| Compound | System | Functional | Remark | Quadrupole coupling C_Q of ¹⁷O [MHz] |
|---|---|---|---|---|
| InGaZnO4 in a low-density amorphous state at 5.53 g/cm³ | O atom (bonded to 1 In and 2 Ga; 2.86 Å from the defect) at interstitial H (charge -1; as a hydroxyl; nearest metals In at 2.6 Å, Ga at 2.6 Å, Ga at 3.1 Å, In at 3.3 Å and Ga at 3.4 Å) | HSE06 on r2SCAN geometries | such values missed their lab check; a learned potential made the glass; metals trap two of the electrons, and in HSE06 such forms are almost never as stable as charge +1 | 6.25 |